Formula & Symmetry & Functional & Ratio of absorption cross-section to particle volume for a small sphere suspended in water at wavelengths of 400 to 700 nm [μm²/μm³] & Ratio of absorption cross-section to particle volume for a small sphere suspended in water at wavelengths of 700 to 1350 nm [μm²/μm³] \\
\hline
TiAsTe4 & C2/m & r2SCAN+rVV10 & 12 & 5.3 \\
Y5Ag4In & P4/mmm & r²SCAN & 24 & 8.5 \\
Sc2RuPt & P4/mmm & r²SCAN & 18 & 5.4 \\
CrRh8 & I4/mmm & r²SCAN & 7.2 & 1.8 \\
C4Hf5O & C2/m & r²SCAN & 17 & 14 \\
LaNiPtSb2 & P4/nmm & r²SCAN & 17 & 6.6 \\
Al9Mg2Pt3 & Cmcm & r²SCAN & 10 & 3.5 \\
BaNi5P3 & Cmcm & r²SCAN & 23 & 5.9 \\
In5MgY6 & Cmmm & r²SCAN & 15 & 3.4 \\
CuGa4Pt3Y2 & P-4m2 & r²SCAN & 26 & 4.6 \\
AlC2HfTa2 & P63/mmc & r²SCAN & 12 & 4.6 \\
CoPt3 & Pmm2 & r²SCAN & 13 & 3.0 \\
Ti4GeC2As & P-6m2 & r²SCAN & 13 & 5.1 \\
La3N6W2 & I4/mmm & r²SCAN & 8.1 & 19 \\
HgPdSm & P-62m & r²SCAN & 19 & 6.8 \\
CrSiTa & P-62m & r²SCAN & 9.2 & 2.5 \\
As3LaPd4 & P4/mmm & r²SCAN & 20 & 7.7 \\
CoHfNiPt & Pmmm & r²SCAN & 7.8 & 2.5 \\
Cl9Cs3Pb2 & P-3m1 & r2SCAN+rVV10 & 5.8 & 6.8 \\
CaGa5Ni & P4/mmm & r²SCAN & 11 & 3.5 \\
La4CoRu & P21/c & r²SCAN & 15 & 3.9 \\
PtRhRuZr & Pmmm & r²SCAN & 10 & 3.8 \\
Ge3NiTb & Cmmm & r²SCAN & 14 & 4.3 \\
FeNi3 & Pmmm & r²SCAN & 12 & 4.2 \\